Calculated properties

Sn₃S₄Se₂ (space group P3m1, trigonal) by LAK (remark: doubtful: it includes the strain energy of another functional's geometry) → enthalpy of formation -0.4 eV per atom
AuInBi (space group P6₃mc, hexagonal) by DFT (r2SCAN) → density of states within about 0.2 eV of the Fermi energy 0.473 states/eV per atom
AgCuIn (space group I4mm, tetragonal) by DFT (r2SCAN) (remark: doubtful: it relaxed to a cell whose proportions differ from the given one's by over 8%) → lowest zone-centre optic mode frequency (negative when imaginary) 100.5 cm^-1
V₄WRu (space group Cmmm, orthorhombic), -1% (001) biaxial strain by DFT (r2SCAN) → cell length a 4.203 Å, cell parameter along the b axis 8.951 Å, lattice constant c 4.287 Å, calculated density 10.06 g/cm³, average distance from each atom to its closest neighbor 2.573 Å, min. W–1NN distance 2.585 Å
HfAs₂ (space group P4/nmm, tetragonal) by revTPSS (remark: doubtful: it includes the strain energy of another functional's geometry) → enthalpy of formation -0.8 eV per atom
Ir2InGa (space group P4/mmm) by DFT (r2SCAN) (remark: without LO-TO splitting) → maximum zone-center phonon frequency (no LO-TO splitting) 228 cm^-1
WC-type RuB, +1.2% (112̄0) biaxial strain by DFT (r2SCAN) → lowest zone-centre optic mode frequency (negative when imaginary) 508.5 cm^-1
MoNb₆In (space group Pm3̄, cubic) by SevenNet-0 (machine-learned potential) → Voigt–Reuss–Hill shear modulus 48.65 GPa, aggregate Young's modulus Y (VRH) 132.4 GPa, elastic stiffness coefficient c11 250.7 GPa, elastic stiffness coefficient c12 112.3 GPa, elastic stiffness coefficient c44 38.30 GPa, Voigt-Reuss-Hill Poisson ratio ν_VRH 0.361
CdGaSbS (space group R3m, rhombohedral), -1.6% (112̄0) biaxial strain by DFT (r2SCAN) → E(ε) − E(0) 5.167 meV per atom, mean in-plane stress (negative in compression) -1.782 GPa
TaCuSe₂ (space group P6₃mc, hexagonal) by v2-sregTM → density of states within about 0.2 eV of the Fermi energy 0.049 states/eV per atom
ZrSnSe₄ (space group P2/m, monoclinic) by r2SCAN+D3(BJ)-ATM → volume 27 Å^3/atom
Sc2AlF9 (space group P-3m1) by DFT (r2SCAN) (remark: doubtful) → hole effective mass (harmonic mean over directions) 3.165 m_0
As₄SO₃ (space group P1, triclinic) by r2SCAN+D3(BJ) → volume 19 Å^3/atom
LiAgGa₂Se₄ (space group I4̄, tetragonal) by DFT (PBEsol) → compression modulus 48 GPa
Hf4GaP (space group I422) by DFT (PBEsol) → electrical resistivity at 300 K 27 μΩ·cm
Hf3ZrV4Sn4 (space group Amm2) by DFT (r2SCAN) → volume 19 Å^3/atom